Calculated properties

Compound, Space group, System, Functional, Result
MnCoPd3Ni3, "P4mm, #99", "under uniaxial strain of +2% in the [001] direction, other dimensions fixed", DFT-PBE, mean distance to the closest neighbouring atom 2.588 Å; shortest Ni–X distance (X in the first shell) 2.553 Å; first-shell Ni bond distance (max.) 2.710 Å
stannous selenide, "Fm-3m, #225", cell parameters taken from SnS, DFT-PBEsol, mean distance to the closest neighbouring atom 2.869 Å; average Se-site bond length (6 nearest neighbors) 2.869 Å
TiSnSe4, -, "two-dimensional (2D) nanosheet, strained +1% along both in-plane axes", DFT-PBE, mean distance to the closest neighbouring atom 2.623 Å; thickness between the outermost atoms 3.123 Å; shortest Sn–X distance (X in the first shell) 2.724 Å; first-shell Sn bond distance (max.) 2.784 Å
6H-ZnS, P63mc, "-4.5% biaxial strain in the (0001) plane, other dimensions held", DFT-PBE, mean distance to the closest neighbouring atom 2.284 Å; shortest Zn–X distance (X in the first shell) 2.283 Å; first-shell Zn bond distance (max.) 2.298 Å